DFT (r2SCAN) run on N replacing O near the interface of an amorphous HfO₂ layer on amorphous InGaZn₄O₇, mixed Ga/In/Zn coordination (1/1/2), 6.5 Å inside a-InGaZn₄O₇ from interface 2 (remark: one site in one model; a metastable level in HSE06; the glass itself may hold the carrier; includes a wider rearrangement of the stack; not converged with the cell's size; the same calculation in HSE06 missed its lab check) finished: transition level above valence band of amorphous InGaZn4O7 (+2/+1) = 1.30 eV, transition level above valence band of amorphous InGaZn4O7 (+1/0) = 0.25 eV
TASK run on interstitial Ga near the interface of amorphous Al2O3 on amorphous InGaZn4O7, 0.2 Å into the amorphous Al2O3 from interface 1, bonded to 4 O at charge +3, bonded to 3 O + 2 Zn at charge +1 (remark: one site in one model; one charge is only metastable; includes a wider rearrangement of the stack; the defect moves or rebonds away from this site; not converged with the cell's size; its depth differs with its charge; the same calculation in HSE06 missed its lab check) finished: transition level above valence band of amorphous InGaZn4O7 (+3/+2) = 2.64 eV